## Ni2MnIn (Fm-3m), (110) surface plane, 6.3 Å thin film
GGA-PBEsol results
mean NN distance: 2.499 angstrom
z_max − z_min of the slab's atomic positions: 4.778 angstrom
smallest interatomic separation: 2.430 angstrom

## RbTlO (P4/nmm), (100) surface plane, 12.7 Å thin film
GGA-PBEsol results
mean NN distance: 2.286 angstrom
z_max − z_min of the slab's atomic positions: 9.999 angstrom
smallest interatomic separation: 2.055 angstrom

## Ti (P6/mmm), (10-10) surface, 10.6 Å film
GGA-PBE results
mean NN distance: 2.638 angstrom
z_max − z_min of the slab's atomic positions: 8.899 angstrom
smallest interatomic separation: 2.571 angstrom

## SnPtS4 (C2/m), freestanding sheet, 2 monolayers
r²SCAN+D3(BJ) results
mean NN distance: 2.422 angstrom
thickness t measured between outermost atomic centres: 8.497 angstrom
average interlayer spacing: 5.694 angstrom